1. YCoO3 (space group P4mm), at 6 GPa: PBEsol lattice constant a 3.614 Å, lattice constant c 3.810 Å, density 6.535 g/cm³, mean distance to the nearest neighbour 1.923 Å, mean distance from the Y site to its 4 nearest neighbours 2.341 Å